Eu<sub>4</sub>OCl<sub>6</sub> (P6<sub>3</sub>mc, #186)
functional: r²SCAN+rVV10
chlorine 3p occupation number per atom: 5.4
occupied Cl 3p band centre relative to the VBM: -5.97 eV

CeAgSb2 (P4/nmm)
functional: r²SCAN+rVV10
cerium 5d occupation number per atom: 2.3
normalized first moment of the occupied Ce 5d projected density of states about E<sub>F</sub>: -2.60 eV
cerium 4f occupation number per atom: 1.2
normalized first moment of the occupied Ce 4f projected density of states about E<sub>F</sub>: -0.26 eV
silver 4d occupation number per atom: 9.8
normalized first moment of the occupied Ag 4d projected density of states about E<sub>F</sub>: -4.86 eV

Na<sub>3</sub>AgHf<sub>2</sub>Se<sub>6</sub> (C2/m, #12)
functional: DFT-r2SCAN
silver 4d occupation number per atom: 9.9
occupied Ag 4d band centre relative to the VBM: -3.01 eV
hafnium 5d occupation number per atom: 2.6
selenium 4p occupation number per atom: 4.9
occupied Se 4p band centre relative to the VBM: -2.52 eV

FeC<sub>3</sub>O<sub>3</sub>Se (P-1, #2)
functional: r²SCAN+rVV10
selenium 4p occupation number per atom: 4.0
occupied Se 4p band centre relative to the VBM: -2.77 eV

Mg<sub>3</sub>Rh<sub>2</sub>Ga (Fd-3m, #227)
functional: DFT-r2SCAN
rhodium 4d occupation number per atom: 8.7
normalized first moment of the occupied Rh 4d projected density of states about E<sub>F</sub>: -2.34 eV
gallium 4s occupation number per atom: 1.3
normalized first moment of the occupied Ga 4s projected density of states about E<sub>F</sub>: -7.09 eV
gallium 4p occupation number per atom: 2.5
normalized first moment of the occupied Ga 4p projected density of states about E<sub>F</sub>: -3.73 eV

Cr<sub>2</sub>AsP (Pmmn, #59)
functional: DFT-r2SCAN
phosphorus 3p occupation number per atom: 3.9
normalized first moment of the occupied P 3p projected density of states about E<sub>F</sub>: -4.08 eV

Pd5CuGa6 (Cmmm)
functional: DFT-r2SCAN
palladium 4d occupation number per atom: 9.3
normalized first moment of the occupied Pd 4d projected density of states about E<sub>F</sub>: -3.76 eV
copper 3d occupation number per atom: 9.7
normalized first moment of the occupied Cu 3d projected density of states about E<sub>F</sub>: -3.59 eV
gallium 4s occupation number per atom: 1.1
normalized first moment of the occupied Ga 4s projected density of states about E<sub>F</sub>: -7.36 eV

GdUIr<sub>2</sub> (P2<sub>1</sub>/m, #11)
functional: DFT-r2SCAN
gadolinium 5d occupation number per atom: 2.0
normalized first moment of the occupied Gd 5d projected density of states about E<sub>F</sub>: -2.54 eV
gadolinium 4f occupation number per atom: 7.1
normalized first moment of the occupied Gd 4f projected density of states about E<sub>F</sub>: -5.02 eV
uranium 6d occupation number per atom: 2.9
normalized first moment of the occupied U 6d projected density of states about E<sub>F</sub>: -3.25 eV

Ag<sub>3</sub>AuSn<sub>6</sub> (P2<sub>1</sub>/c, #14)
functional: DFT-r2SCAN
silver 4d occupation number per atom: 9.8
normalized first moment of the occupied Ag 4d projected density of states about E<sub>F</sub>: -5.27 eV
gold 5d occupation number per atom: 9.6
normalized first moment of the occupied Au 5d projected density of states about E<sub>F</sub>: -5.20 eV
tin 5s occupation number per atom: 1.7
normalized first moment of the occupied Sn 5s projected density of states about E<sub>F</sub>: -6.95 eV

CaZnGa<sub>6</sub> (P4/mmm, #123)
functional: DFT-r2SCAN
zinc 3d occupation number per atom: 9.9
normalized first moment of the occupied Zn 3d projected density of states about E<sub>F</sub>: -8.13 eV
gallium 4s occupation number per atom: 1.1
normalized first moment of the occupied Ga 4s projected density of states about E<sub>F</sub>: -6.77 eV
gallium 4p occupation number per atom: 2.3
normalized first moment of the occupied Ga 4p projected density of states about E<sub>F</sub>: -3.81 eV

SrPbCdO2Br2 (Cm)
functional: DFT-r2SCAN
lead 6s occupation number per atom: 1.8
occupied Pb 6s band centre relative to the VBM: -5.64 eV
lead 6p occupation number per atom: 1.1
occupied Pb 6p band centre relative to the VBM: -2.37 eV
cadmium 4d occupation number per atom: 9.9
occupied Cd 4d band centre relative to the VBM: -7.29 eV

ScZrRuRh (P4mm, #99)
functional: DFT-r2SCAN
scandium 3d occupation number per atom: 1.7
normalized first moment of the occupied Sc 3d projected density of states about E<sub>F</sub>: -2.54 eV
zirconium 4d occupation number per atom: 2.9
normalized first moment of the occupied Zr 4d projected density of states about E<sub>F</sub>: -3.05 eV
ruthenium 4d occupation number per atom: 7.4
normalized first moment of the occupied Ru 4d projected density of states about E<sub>F</sub>: -2.56 eV

Rb<sub>3</sub>Ca<sub>2</sub>PaO<sub>6</sub> (C2/m, #12)
functional: DFT-r2SCAN
rubidium 4p occupation number per atom: 5.9
occupied Rb 4p band centre relative to the VBM: -10.12 eV
protactinium 6d occupation number per atom: 1.7
occupied Pa 6d band centre relative to the VBM: -2.22 eV
protactinium 5f occupation number per atom: 1.5
occupied Pa 5f band centre relative to the VBM: -1.05 eV

Heusler Ni2MnGe (Fm-3m)
functional: DFT-r2SCAN
nickel 3d occupation number per atom: 8.9
normalized first moment of the occupied Ni 3d projected density of states about E<sub>F</sub>: -2.29 eV
manganese 3d occupation number per atom: 5.6
normalized first moment of the occupied Mn 3d projected density of states about E<sub>F</sub>: -3.09 eV
germanium 4s occupation number per atom: 1.5
normalized first moment of the occupied Ge 4s projected density of states about E<sub>F</sub>: -10.16 eV

Pt<sub>4</sub>SnSb<sub>3</sub> (Pmm2, #25)
functional: DFT-r2SCAN
platinum 5d occupation number per atom: 9.0
normalized first moment of the occupied Pt 5d projected density of states about E<sub>F</sub>: -3.93 eV
tin 5s occupation number per atom: 1.5
normalized first moment of the occupied Sn 5s projected density of states about E<sub>F</sub>: -7.87 eV
tin 5p occupation number per atom: 2.5
normalized first moment of the occupied Sn 5p projected density of states about E<sub>F</sub>: -3.99 eV

Ca<sub>3</sub>IrCu (Pmmn, #59)
functional: DFT-r2SCAN
iridium 5d occupation number per atom: 8.8
normalized first moment of the occupied Ir 5d projected density of states about E<sub>F</sub>: -1.94 eV
copper 3d occupation number per atom: 9.8
normalized first moment of the occupied Cu 3d projected density of states about E<sub>F</sub>: -2.91 eV

MnTaNbO<sub>6</sub> (P2<sub>1</sub>2<sub>1</sub>2, #18)
functional: r²SCAN+U
oxygen 2p occupation number per atom: 4.9
occupied O 2p band centre relative to the VBM: -3.67 eV

C<sub>20</sub>H<sub>16</sub>N<sub>6</sub>O<sub>8</sub>S<sub>2</sub> (P-1, #2)
functional: r²SCAN+rVV10
nitrogen 2p occupation number per atom: 3.2
occupied N 2p band centre relative to the VBM: -7.02 eV
sulfur 3p occupation number per atom: 3.8
occupied S 3p band centre relative to the VBM: -4.26 eV

Cu<sub>6</sub>Zn<sub>6</sub>In (Immm, #71)
functional: DFT-r2SCAN
copper 3d occupation number per atom: 9.8
normalized first moment of the occupied Cu 3d projected density of states about E<sub>F</sub>: -3.36 eV
zinc 3d occupation number per atom: 10
normalized first moment of the occupied Zn 3d projected density of states about E<sub>F</sub>: -7.73 eV
indium 5s occupation number per atom: 1.5
normalized first moment of the occupied In 5s projected density of states about E<sub>F</sub>: -5.75 eV

La<sub>2</sub>RuPt<sub>3</sub>Ga<sub>4</sub> (P-4m2, #115)
functional: DFT-r2SCAN
platinum 5d occupation number per atom: 8.9
normalized first moment of the occupied Pt 5d projected density of states about E<sub>F</sub>: -3.68 eV
gallium 4s occupation number per atom: 1.1
normalized first moment of the occupied Ga 4s projected density of states about E<sub>F</sub>: -6.82 eV
gallium 4p occupation number per atom: 2.1
normalized first moment of the occupied Ga 4p projected density of states about E<sub>F</sub>: -3.16 eV

La<sub>2</sub>MgGa<sub>3</sub> (Fmmm, #69)
functional: DFT-r2SCAN
lanthanum 5d occupation number per atom: 2.2
normalized first moment of the occupied La 5d projected density of states about E<sub>F</sub>: -1.60 eV
lanthanum 4f occupation number per atom: 0.1
normalized first moment of the occupied La 4f projected density of states about E<sub>F</sub>: -1.24 eV
gallium 4s occupation number per atom: 1.1
normalized first moment of the occupied Ga 4s projected density of states about E<sub>F</sub>: -6.29 eV

YTiF<sub>7</sub> (P2<sub>1</sub>/c, #14)
functional: DFT-r2SCAN
yttrium 4d occupation number per atom: 0.9
occupied Y 4d band centre relative to the VBM: -2.35 eV
titanium 3d occupation number per atom: 1.7
occupied Ti 3d band centre relative to the VBM: -3.00 eV
fluorine 2p occupation number per atom: 5.5
occupied F 2p band centre relative to the VBM: -1.63 eV

Co<sub>6</sub>Sn<sub>5</sub>B<sub>2</sub> (P-62m, #189)
functional: DFT-r2SCAN
boron 2p occupation number per atom: 2.6
normalized first moment of the occupied B 2p projected density of states about E<sub>F</sub>: -4.62 eV

Mn<sub>8</sub>PoO<sub>16</sub> (P-1, #2)
functional: r²SCAN+U
manganese 3d occupation number per atom: 4.8
normalized first moment of the occupied Mn 3d projected density of states about E<sub>F</sub>: -5.20 eV
polonium 6p occupation number per atom: 2.6
normalized first moment of the occupied Po 6p projected density of states about E<sub>F</sub>: -2.44 eV
oxygen 2p occupation number per atom: 4.9
normalized first moment of the occupied O 2p projected density of states about E<sub>F</sub>: -4.57 eV